Calculated properties

According to RPBE at r2SCAN's lattice, the complex formed by a missing nitrogen atom and magnesium incorporated on the silicon sublattice in beta-Si3N4 (q = +1, point group Cs) has an average Mg–N bond length over 3 bonds to the defect Mg of 1.935 angstrom.